With rev-vdW-DF2//r²SCAN+rVV10, we obtain for AlN(10-10), with one NH2 on each top Al and one H on each top N, after replacing 2.2 NH2 per nm² by Br (0.93 nm² cell) a shift of the vacuum level from the unmodified surface, relative to the potential deep in the slab of 0.91 eV.
With HSE06//r²SCAN+rVV10, we obtain for asymmetric-dimer Si0.5Ge0.5(100)-p(2×2) dosed from the pristine state to 9.8 adsorbed H per nm² (1.23 nm^2 surface supercell) (remark: a rebuilt layer, which a real surface needn't reach; one random arrangement of the alloy; r2SCAN+rVV10 missed its lab check on level shifts) a shift of the vacuum level from the unmodified surface, relative to the potential deep in the slab of -0.25 eV.
Calculations on rearranged NH2/NH-terminated amorphous Si3N4 after adsorption of 6.9 HF/nm² (1.16 nm^2 surface supercell) with r²SCAN+rVV10 (remark: a rebuilt layer, which a real surface needn't reach; one patch of a glass that a learned potential made; the starting surface has a lower form) yield a shift of the vacuum level from the unmodified surface, relative to the potential deep in the slab of 0.37 eV.
Calculations on Ge(111):H (one H per top Ge atom) after 0.8 nm⁻² of the H is displaced by Cl (1.25 nm^2 surface supercell) with RPBE//r²SCAN+rVV10 (remark: r2SCAN+rVV10 missed its lab check on level shifts) yield a shift of the vacuum level from the unmodified surface, relative to the potential deep in the slab of 0.30 eV.
Calculations on the originally bare (1-102) face of alpha-Al2O3 after uptake of 1.6 HF molecules per square nanometer (1.22 nm^2 surface supercell) with rev-vdW-DF2//r²SCAN+rVV10 yield a shift of the vacuum level from the unmodified surface, relative to the potential deep in the slab of 0.55 eV.
With RPBE//r²SCAN+rVV10, we obtain for initially bare rutile SnO2(110), after replacing 7.0 O per nm² by S (1.29 nm² cell) (remark: sensitive to the slab's thickness) a shift of the vacuum level from the unmodified surface, relative to the potential deep in the slab of -0.43 eV.
Calculations on GaN(0001), with NH2 on three in four of the top Ga atoms and NH3 on the rest, after adsorbing 1.0 HCl per nm² (1.05 nm² cell) with RPBE//r²SCAN+rVV10 (remark: a rebuilt layer, which a real surface needn't reach; the polar slab has an unscreened field) yield a shift of the vacuum level from the unmodified surface, relative to the potential deep in the slab of 0.66 eV.
Calculations on the hydroxylated monoclinic ZrO2(001) surface bearing 7.5 bridging OH/nm², after 3.7 OH/nm² were substituted by Cl (1.07 nm^2 surface supercell) with RPBE//r²SCAN+rVV10 yield a shift of the vacuum level from the unmodified surface, relative to the potential deep in the slab of 0.87 eV.
With RPBE//r²SCAN+rVV10, we obtain for initially bare In0.5Ga0.5As(110), after adsorbing 2.7 Cl per nm² (1.46 nm² cell) (remark: a rebuilt layer, which a real surface needn't reach; r2SCAN+rVV10 missed its lab check on level shifts; the alloy is an ordered stand-in) a shift of the vacuum level from the unmodified surface, relative to the potential deep in the slab of 0.96 eV.
With rev-vdW-DF2//r²SCAN+rVV10, we obtain for initially clean monoclinic WO3(001) with 2.8 O per nm² each replaced by 2 Br (1.08 nm^2 surface supercell) a shift of the vacuum level from the unmodified surface, relative to the potential deep in the slab of -0.08 eV.
Calculations on an initially clean SrO-ended tetragonal SrTiO3(001) slab in which 2.5 O nm⁻² have each been replaced by 2 Br (1.21 nm^2 surface supercell) with HSE06//r²SCAN+rVV10 (remark: a rebuilt layer, which a real surface needn't reach) yield a shift of the vacuum level from the unmodified surface, relative to the potential deep in the slab of 3.35 eV.